Simulation summary

h-BN (space group P6$_3$/mmc), complex of an oxygen substitutional on nitrogen and nitrogen on the boron site (O$_{\mathrm{N}}$–N$_{\mathrm{B}}$), at the measured lattice, charge -1, Cs symmetry; hybrid DFT (HSE06); average O–B bond length over 2 bonds to the defect O: 1.372 Å; ⟨d(N–N)⟩ over 2 N neighbors of the defect N: 1.454 Å